Computed values

Task: estimate the r2SCAN with HSE06 band edges result for the Mn_Mg defect in MgBaO2 in P4/nmm, no. 129 (in the growth that favours it most).
Answer: formation energy with Fermi level at valence band top (charge 0) 0.24 eV